Calculated properties

| Compound | Space group | System | Theory | Remark | Result | observed |
|---|---|---|---|---|---|---|
| MoS2 | P-6m2 | +3% biaxial strain in the (0001) plane, other dimensions held | PBEsol+DMFT | - | max. long-lived d moment (PM state) 0.046 μB; largest unscreened (instantaneous) d-shell local moment 1.731 μB | - |
| Co2WAl3 | P-4m2 | - | PBEsol+DMFT | - | max. long-lived d moment (PM state) 0.136 μB; largest unscreened (instantaneous) d-shell local moment 1.375 μB; quasiparticle mass renormalisation 1.152 | - |
| Cr3FeCo4 | I4/mmm | - | MACE-MPA-0 (machine-learned potential) | - | B_0 202 GPa | - |
| LaAuZnSb2 | P3m1 | constrained to the LaAuZnAs2 lattice | MS1 | - | mean density of states in a window of roughly ±0.2 eV centred on E_F 0.112 states/eV per atom | - |
| BaMgAu2As2 | P-3m1 | - | PET-OMat-S (machine-learned potential) | - | lowest ω_opt(Γ) (< 0 if imaginary) 34.82 1/cm | - |
| SrIrNi | Imma | - | hybrid DFT (HSE06) | - | lowest ω_opt(Γ) (< 0 if imaginary) 82.61 1/cm | - |
| Au4Ga4Se7Te | P3m1 | - | DFT (LDA) | - | mean density of states in a window of roughly ±0.4 eV centred on E_F 0.503 states/eV per atom | - |
| Cd3AsCl3 | Pm | - | DFT-PBEsol | - | ΔH_f -0.71 eV/atom | - |
| BaRh2Sn | P63/mmc | -1% equibiaxial strain in (10-10) | PET-MAD-S 1.6 (machine-learned potential) | - | volume 25.2 Å3/atom | - |
| K2PbMo2O8 | R-3m | - | MACE-MPA-0 (machine-learned potential) | - | elastic stiffness constant C44 2.15 GPa; Poisson's ratio (Hill) 0.385 | - |
| NbIr2 | C2/m | - | HISS | - | mean density of states in a window of roughly ±0.2 eV centred on E_F 0.608 states/eV per atom | - |
| NaRuS2 | P-3m1 | - | hybrid DFT (HSE06) | - | VRH shear modulus G 27.27 GPa; E_VRH 72.88 GPa; elastic stiffness constant C11 128.3 GPa; elastic stiffness constant C12 91.13 GPa; elastic stiffness constant C13 34.81 GPa; elastic stiffness constant C33 108.8 GPa | - |
| TaZrC2 | C2/m | - | DFT (LDA) | - | mean density of states in a window of roughly ±0.4 eV centred on E_F 0.277 states/eV per atom | - |
| Pd2Se3 | R-3m | - | rVV10 | - | volume 20.3 Å3/atom | - |
| Ir7Zn | Fm-3m | - | hybrid DFT (HSE06) | - | volume 13.9 Å3/atom | - |
| HfTa3C3Si | R3m | - | DFT (LDA) | - | mean density of states in a window of roughly ±0.2 eV centred on E_F 0.466 states/eV per atom | - |
| Pt2GeSi2 | P63/mmc | on the lattice of Pt2SnSi2 | hybrid DFT (HSE06) | - | theoretical band-gap energy 0.00 eV | - |
| auric chloride | P21/c | - | HSE06+D3(BJ) | - | theoretical min. direct gap 2.533 eV; median energy of optical transitions 6.006 eV | - |
| MgVO3 | Cmcm | -1% biaxial strain in the (010) plane | rSCAN | - | theoretical band-gap energy 1.75 eV | - |
| Tl2SiS3 | C2/m | - | hybrid DFT (HSE06) | - | volume 28.3 Å3/atom | - |
| alpha-trizinc diphosphide | - | at 15 gigapascals | DFT-PBEsol | doubtful: the gap is so narrow that the bands may be crossed or inverted | theoretical min. direct gap 0.143 eV | Zn3P2 (P42/nmc) at ambient pressure: band gap = 1.5 eV |
| Li2LuMnSe4 | P2/m | - | DFT (r2SCAN) | - | density 5.649 g/cm³; average distance from each atom to its closest neighbor 2.689 Å; a 6.654 Å; cell length b 3.875 Å; cell parameter along the c axis 6.747 Å; angle β between the conventional lattice vectors a and c 109.0 ° | - |
| Fe4Co3MnB4 | Amm2 | - | rSCAN | - | mean density of states in a window of roughly ±0.4 eV centred on E_F 0.561 states/eV per atom; spin polarization around the Fermi energy -49.24 %; largest atomic spin magnetic moment 3.044 μB | - |
| Nb2PtLi3 | Pmm2 | - | PET-OMat-S (machine-learned potential) | doubtful: it relaxed to a cell whose proportions differ from the given one's by over 8% | volume 16.3 Å3/atom | - |